ZrNi6Si4 [P-6m2] was studied in DFT-r2SCAN, where its volume equals 12 Å³/atom. Within r2SCAN+U, CoGe2F6 [C2/c, No. 15] is found to have an electron density of states mass of 13 m_e, an effective density of conduction states at 300 K of 1.2e+21 per cm³, a distance to the next conduction band of its spin of 0.00 eV, a distance to the conduction bottom of the other spin of 0.73 eV, a hole mass of 7.8 m_e and a hole density of states mass of 8.8 m_e. Within DFT-r2SCAN, Ga2Au4ScY [R-3m, No. 166] is found to have a unscreened plasma energy of free electrons of 5.73 eV, a least unscreened plasma energy over polarisations of 5.40 eV, a lowest plasmon of 12.51 eV, a plasmonic quality −ε1/ε2 at 633 nm of 1.1, a sunlight absorbed by an opaque piece of 30 % and a daylight through a 10 nm film of 34 %. Gd2Rb2TeS3 [P3m1, No. 156] was studied in r2SCAN+rVV10, where its Curie Weiss temperature equals -9.6 K.